compound & space group & system & method & remark & result \\
\hline
amorphous Ga-Zn oxide (Ga:Zn = 1:2) & - & O atom (of a hydroxyl; neighbours Zn at 2.05 Å (which has 3 O), Zn at 2.08 Å (5 O), Zn at 2.16 Å (5 O); H at 0.968 Å; 0.97 Å from the defect) at interstitial H (charge -1; as a hydroxyl; nearest metals Zn at 2.2 Å, Zn at 2.4 Å, Zn at 2.4 Å, Zn at 2.4 Å and Zn at 2.7 Å) & r²SCAN ΔSCF & a learned potential made the glass; metals trap two of the electrons, and in HSE06 such forms are almost never as stable as charge +1; includes a lasting rearrangement of the glass; without the cell's charged background, about 0.2 eV higher per unit of positive charge & O 1s BE shift vs. mean O BE of the defect-free film 1.07 eV \\
orthorhombic Hf0.5Zr0.5O2 between TiN(111) electrodes with 5.6 more O per nm² & - & O atom (bonded to 2 Hf at 2.03 to 2.16 Å and 1 Zr at 2.05 Å; 2.9 Å from the defect's centre; 4.2 Å into the orthorhombic Hf0.5Zr0.5O2 from the electrode's outer plane that the polarization points away from) at Al on Zr's site (3.1 Å into the orthorhombic Hf0.5Zr0.5O2 from the electrode's outer plane that the polarization points away from) in a stack & r²SCAN ΔSCF & atoms' shifts narrowly missed their lab check; one small model of the interface; the oxide has a head-to-head domain wall; the shift's zero is unsure by a few tenths of an eV & ΔEB(O 1s) relative to the mean defect-free o-Hf0.5Zr0.5O2 line at 3–5.5 Å from the metal -0.58 eV \\
clean Pd(111) & - & O atom (in CO; bonded to C) of reacted Mo(CO)6 (split into C5MoO5 (on Pd) and CO (on Pd)), at a coverage of 0.95/nm² & RPBE ΔSCF on r²SCAN+rVV10 geometries & not checked against measurements; other products may be lower & O 1s XPS chemical shift (work function of the adsorbate-free surface added) from O bound to C in gas-phase molybdenum hexacarbonyl -3.73 eV \\
amorphous Al2O3 on amorphous InGaZnO4 & - & O atom (bonded to 1 H at 1.00 Å and 3 Ga at 1.95 to 2.12 Å; bonded to the added H; 4.1 Å into the amorphous InGaZnO4 from the interface) at N on O's site with added H (charge +6; 3.7 Å into the amorphous InGaZnO4 from the interface) in a stack & HSE06 ΔSCF & atoms' shifts narrowly missed their lab check; one small model of the interface; includes a wider rearrangement of the stack; an unsure alignment; atoms move off their sites & core-level shift (CLS) of O 1s from its mean binding energy inside the pristine (defect-free) amorphous InGaZnO4 3.56 eV \\
hexagonal La2O3 & P-3m1, No. 164 & complex of substitutional Al on the La site and interstitial H (Al_La–H_i), charge -1, atom: O with 1 Al at 1.79 Å and 3 La at 2.54 to 2.65 Å, 1.8 Å from the defect & r²SCAN ΔSCF & such values missed their lab check & O 1s XPS chemical shift vs. the equivalent site in the defect-free crystal 0.38 eV; O 1s BE shift referenced to the mean over O sites in the pristine host 0.51 eV; O 1s initial-state CLS vs. the equivalent site in defect-free bulk 0.05 eV; core-hole screening component of the oxygen 1s XPS chemical shift vs. the same crystallographic site in the defect-free crystal 0.33 eV \\
a-ZrO2/a-Al2O3 stack & - & O atom (bonded to 3 Zr at 2.01 to 2.17 Å; 2.4 Å from the defect's centre; 1.5 Å into the amorphous ZrO2 from the interface) at an O vacancy (charge -1; spin moment 1 μB; 0.1 Å into the amorphous Al2O3 from the interface) in a stack & HSE06 ΔSCF & atoms' shifts narrowly missed their lab check; one small model of the interface; the mean of any spin-split line & core-level shift (CLS) of O 1s from its mean binding energy inside the pristine (defect-free) amorphous ZrO2 -0.61 eV \\
clean Rh(111) & - & O atom (bonded to 3 Rh of the surface) of the adsorbed product of the step OMe* → O* + CH3* (earlier: OMe is adsorbed alone), at a coverage of 1.01/nm² & PBEsol ΔSCF on r²SCAN+rVV10 geometries & not checked against measurements; the product may have lower forms & core-level O 1s binding-energy shift (relative to O bonded to H and C in gaseous MeOH, after adding the adsorbate-free surface's work function) -3.77 eV \\
In-Ga-Zn oxide (amorphous, 2:1:1 metal atomic ratio) & - & O atom (neighbours Ga at 1.86 Å (which has 5 O), Ga at 1.88 Å (5 O), Zn at 2.10 Å (4 O), In at 2.14 Å (6 O)), pristine structure from quench run 8 & LAK ΔSCF on r²SCAN geometries & not checked against measurements; a learned potential made the glass & O 1s BE shift vs. mean O BE of the defect-free film 0.89 eV \\
fluorinated wurtzite ZnO(10-10) with 11.9 F per nm² & - & O atom (bonded to Ru, and to Zn of the surface) of intact adsorbed RuO4, at a coverage of 0.75/nm² & HSE06 ΔSCF on r²SCAN+rVV10 geometries & not checked against measurements; the surface is metastable, as it has a lower form; less sure, as electrons probably drifted into a level that the hole pulls down & O 1s binding energy shift relative to O bonded to Ru in gas-phase RuO4 -0.89 eV \\
a-InGaO (In:Ga = 1:2) & - & O atom (neighbours Ga at 1.86 Å (which has 4 O), Ga at 1.87 Å (3 O), In at 2.27 Å (6 O); 2.2 Å from the defect) at an O vacancy (charge 0; the missing O was bonded to 1 In and 2 Ga; nearest metals Ga at 1.2 Å, In at 2.2 Å, Ga at 2.6 Å, Ga at 2.8 Å and Ga at 3.5 Å) & r²SCAN ΔSCF & not checked against measurements; a learned potential made the glass & O 1s BE shift vs. mean O BE of the defect-free film -0.26 eV \\
Al2O3 on GaN(0001) & - & O atom (bonded to 3 Al at 1.79 to 1.84 Å; 5.2 Å from the defect's centre; 3.1 Å into the amorphous Al2O3 from the interface at the Ga face (0001) of GaN) at an O vacancy (charge +2; 1.1 Å into the amorphous Al2O3 from the interface at the Ga face (0001) of GaN) in a stack & PBEsol ΔSCF on HSE06 geometries & atoms' shifts narrowly missed their lab check; one small model of the interface; the glass has partly ordered; includes a wider rearrangement of the stack & core-level shift (CLS) of O 1s from its mean binding energy inside the pristine (defect-free) amorphous Al2O3 0.51 eV; initial-state part of ΔEB(O 1s) w.r.t. the mean EB of interior sites in amorphous Al2O3 with the defect absent 0.71 eV; O 1s final-state shift, referenced to the mean peak position in the interior of the pristine amorphous Al2O3 -0.20 eV \\
Ga2O3 in the amorphous phase & - & O atom (neighbours Ga at 1.87 Å (which has 4 O), Ga at 1.88 Å (4 O), Ga at 1.92 Å (4 O); 2.56 Å from the defect) at an O vacancy holding one H (charge +1; as H on metal; the missing O was bonded to 3 Ga; nearest metals Ga at 1.9 Å, Ga at 2.2 Å, Ga at 2.6 Å, Ga at 2.7 Å and Ga at 2.9 Å) & LAK ΔSCF on r²SCAN geometries & not checked against measurements; a learned potential made the glass; without the cell's charged background, about 0.2 eV higher per unit of positive charge & O 1s BE shift vs. mean O BE of the defect-free film 0.91 eV \\
a-GaZnO (Ga:Zn = 1:1) & - & O atom (neighbours Ga at 1.83 Å (which has 4 O), Ga at 1.93 Å (4 O), Ga at 1.97 Å (4 O); 2.11 Å from the defect) at an O vacancy (charge +2; the missing O was bonded to 2 Ga and 1 Zn; nearest metals Ga at 1.8 Å, Zn at 2.5 Å, Ga at 2.6 Å, Ga at 2.7 Å and Ga at 3.4 Å) & HSE06 ΔSCF on r²SCAN geometries & not checked against measurements; a learned potential made the glass; includes a lasting rearrangement of the glass; without the cell's charged background, about 0.2 eV higher per unit of positive charge & O 1s BE shift vs. mean O BE of the defect-free film 1.32 eV \\
amorphous In-Ga oxide (In:Ga = 2:1) & - & O atom (neighbours Ga at 1.81 Å (which has 4 O), Ga at 1.90 Å (4 O), In at 2.13 Å (6 O); 3.4 Å from the defect) at an O vacancy (charge 0; the missing O was bonded to 1 In and 2 Ga; nearest metals In at 1.5 Å, Ga at 1.9 Å, In at 3.2 Å, Ga at 3.2 Å and Ga at 3.4 Å) & HSE06 ΔSCF on r²SCAN geometries & not checked against measurements; a learned potential made the glass; includes a lasting rearrangement of the glass & O 1s BE shift vs. mean O BE of the defect-free film 0.26 eV \\
AsGa & - & complex of substitutional Cu on the Ga site and substitutional O on the As site (Cu_Ga–O_As), charge -1, atom: O with 3 Ga at 2.01 Å, part of the defect & HSE06 ΔSCF on r²SCAN geometries & such values missed their lab check; one k-point can split like atoms by about 0.3 eV & O 1s binding energy minus that of oxygen substituting for arsenic in charge state +1 -0.42 eV \\
Ge(100)-(2×1) with every dimer capped by one OH and one H, the OH groups aligned on one side of the row & - & O atom (in HO4Ru; bonded to Ru) of reacted RuO4 (turned into HO4Ru (with H from the slab, on Ge)), at a coverage of 0.78/nm² & r²SCAN ΔSCF on r²SCAN+rVV10 geometries & not checked against measurements; other products may be lower; less sure, as electrons probably drifted into a level that the hole pulls down & O 1s binding energy shift relative to O bonded to Ru in gas-phase RuO4 -4.13 eV; final-state effect on the O 1s core-electron binding energy shift from O bonded to Ru in gaseous RuO4 -2.27 eV \\